Simulation summary

We ran r²SCAN+SOC on the (010) surface of YS2 (C2/m) (4.3 Å film) (remark: doubtful: it includes the strain energy of another functional's geometry) and found that its surface energy is 0.66 J/m². We ran HSE12s on the (110) surface of TiNbVIr (F-43m) (10.9 Å film) and found that its work function is 4.52 eV. When a (100) slab of Nb2Fe (I4/mcm, #140) (6.0 Å film) is calculated with PBEsol+SOC (remark: doubtful: it includes the strain energy of another functional's geometry), the surface energy is 3.13 J/m². We ran hybrid DFT (HSE06) on Cu2GeSe3 (copper germanium selenide) (Cmc21, #36) and found that its computed smallest direct gap is 0.904 eV. In the lab, Cu2GeSe3 (Imm2) shows a band gap of 0.78 eV (direct). When a Se-for-Cl substitution (SeCl) in NaCl (common salt) (Immm, #71) (under +0.75% of biaxial strain in the (110) plane, 1 in 16) is calculated with revTPSS, the net spin moment of the cell is 1 μB and the largest spin moment on one atom is 0.496 μB. When La2OSe2 (Cmc21, #36) is calculated with hybrid DFT (HSE06), the lattice constant a is 4.143 Å, the lattice constant b is 16.62 Å, the lattice constant c is 7.454 Å, the density is 5.846 g/cm³, the mean distance to the nearest neighbour is 2.604 Å and the shortest distance between two atoms is 2.311 Å. When a neutral B vacancy defect (VB) in YZrB4 (P6/mmm, #191) (24-atom cell, from the pure elements) is calculated with r²SCAN+SOC, the defect formation energy is 3.48 eV. When Ag4Al5 (I4/mmm, #139) is calculated with EAM (force field), the volume is 16.7 Å³ per atom. We ran DFT (PBEsol) on MgPdAuZn (F-43m, #216) and found that its volume is 15.3 Å³ per atom. We ran hybrid DFT (HSE06) on Ra2CaSeO6 (Fm-3m) and found that its computed widest gap near the Fermi level is 3.856 eV and its computed gap between filled and empty levels is 3.856 eV. When TaFeIr6 (Pmma) is calculated with PBEsol+DMFT (remark: not the ground state), the largest lasting moment of a d shell in the paramagnet is 2.184 μB and the largest instantaneous moment of a d shell is 2.608 μB. We ran optPBE-vdW on a (110) slab of Ta8Ni (I4/mmm, #139) (13.5 Å film) (remark: doubtful: it includes the strain energy of another functional's geometry) and found that its surface energy is 2.64 J/m². We ran HSE06+D3(BJ) on a vanadium-for-Ta substitution (site 2 of 2) in Ta2W3S8Se2 (P1, #1) (1 in 4) and found that its substitution energy is 0.74 eV. When a neutral As interstitial (As(i)) in Ga7P3As3Sb (Cm, #8) (42-atom cell, from the pure elements) is calculated with DFT (r2SCAN), the defect formation energy is 3.33 eV. When Sc4As3Te (P63/mmc) is calculated with hybrid DFT (HSE06), the energy of formation is -1.59 eV per atom. We ran DFT (PBEsol) on CaZnSn (Cmc21) and found that its lattice constant a is 4.623 Å, its lattice constant b is 7.998 Å, its lattice constant c is 7.421 Å, its density is 5.427 g/cm³, its mean distance to the nearest neighbour is 2.838 Å and its mean distance from Ca to its 14 nearest neighbours is 3.326 Å. We ran DFT (r2SCAN) on Co2PdNi (I-4m2) and found that its energy of formation is 0.03 eV per atom. When a neutral Pt-on-Co antisite defect (PtCo) in TiCoPtAl (R3m, #160) (32-atom cell) is calculated with DFT (PBEsol) (remark: doubtful: the moment doesn't fit the electron count, so bands are partly filled on this k-mesh), the net spin moment of the cell is 0.556 μB and the largest spin moment on one atom is 1.230 μB. When Ta2CoSi2 (C2/m) is calculated with SevenNet-0 (machine-learned potential) (remark: without LO-TO splitting), the top optical phonon is 434 cm⁻¹. We ran DFT (PBEsol) on a (110) slab of RhPdZnAl (P4mm, #99) (6.4 Å film) and found that its surface energy is 1.75 J/m². We ran N12 on CdMg4O5 (I-4) (remark: doubtful) and found that its hole mass (harmonic mean over directions) is 3.802 m_e. We ran r²SCAN+SOC on a K-for-Sr substitution (KSr) (12-fold site) in Sr2Mg5Si3 (Cmm2, #35) (1 in 6) and found that its density of states within about 0.4 eV of the Fermi level is 0.262 states/eV per atom. When a neutral Fe-on-Ga antisite defect (FeGa) in FeCo2Ga4 (I4/mmm, #139) (28-atom cell) is calculated with DFT (r2SCAN) (remark: doubtful: two programs disagree under PBEsol), the density of states within about 0.4 eV of the Fermi level is 0.449 states/eV per atom, the net spin moment of the cell is 2.292 μB and the largest spin moment on one atom is 3.078 μB. When Ge substituting for N in MnCN2 (R-3m) (1 in 16) is calculated with r²SCAN+rVV10, the net spin moment of the cell is 1 μB and the largest spin moment on one atom is 4.357 μB. When HfTa2C2 (Immm) is calculated with hybrid DFT (HSE06), the density of states within about 0.4 eV of the Fermi level is 0.249 states/eV per atom. We ran DFT-LDA on a Se-for-O substitution (SeO) (4-fold site) in IrNi2AgO6 (R3, #146) (1 in 24) (remark: doubtful: it includes the strain energy of another functional's geometry) and found that its substitution energy is 2.92 eV. When Sc substituting for V in MgV2O6 (C2/m) (1 in 6) is calculated with DFT-LDA, the computed widest gap near the Fermi level is 2.306 eV and the computed gap between filled and empty levels is 0.025 eV. We ran r²SCAN+SOC on a neutral Te vacancy defect (VTe) (4-fold site) in Ru3Te8 (R-3, #148) (33-atom cell, Ru-rich) (remark: doubtful: it includes the strain energy of another functional's geometry) and found that its defect formation energy is 3.10 eV. When a (010) slab of CsHg2InSe4 (I222, #23) (12.6 Å film) is calculated with WC (remark: doubtful: it includes the strain energy of another functional's geometry), the surface energy is 0.13 J/m². We ran HISS on a freestanding sheet of Ag2RuBr6 (R-3, #148) (1 layer) and found that its net moment is 0.22 μB per atom. We ran rVV10 on a neutral H interstitial in ThNAt (P4/nmm) (24-atom cell) (remark: doubtful: two programs disagree under rVV10) and found that its largest spin moment on one atom is 0.488 μB. We ran hybrid DFT (HSE06) on a (100) slab of ordered In0.8Ga0.2As (I-4, #82) (14.2 Å film) and found that its computed band gap is 1.29 eV. In the lab, In0.8Ga0.2As (alloy, F-43m) shows a band gap of 0.51 eV (film, 300 K, direct, epitaxial single crystal on (100) GaAs, n = 1e17 to 1e18 cm-3, electroreflectance).